* monoclinic Ca2Pd2GaSn3 [No. 8], pressurized to 0.5 GPa: hybrid DFT (HSE06) electronic DOS in a window of about ±0.2 eV centered on the Fermi energy 0.276 states/eV per atom
* L10 FeNi, uniaxial strain ∥ [001]: +2.4%: r²SCAN-L electronic DOS in a window of about ±0.2 eV centered on the Fermi energy 0.594 states/eV per atom, mean carrier speed at the Fermi energy 4.870 10⁵ m/s, spin polarization near the Fermi level -49.39 %, highest spin magnetic moment among all atomic sites 2.724 μB, strain-induced change in total energy 3.549 meV atom⁻¹, stress along the uniaxial loading direction (positive for tension) 4.758 GPa [measured: unstrained Fe0.5Ni0.5 (alloy, Fm-3m): ordered moment = 2.6 μB (for Fe, neutron diffraction and magnetometry)]